Calculated properties

Q: What does r²SCAN+rVV10 give for HgCuRb$_{2}$Br$_{6}$ (P1)?
A: The ΔE$_{f}$ is -1.1 eV atom⁻¹.

Task: estimate the r²SCAN+U result for MnV5O6 (Pmm2).
Answer: ΔE$_{f}$ -2.1 eV atom⁻¹

Task: estimate the DFT (PBE) result for LaRhIn5 (P4/mmm).
Answer: ΔE$_{f}$ -0.5 eV atom⁻¹

Q: What does DFT (PBE) give for La3B12O2 (I4/mmm)?
A: The ΔE$_{f}$ is -0.9 eV atom⁻¹.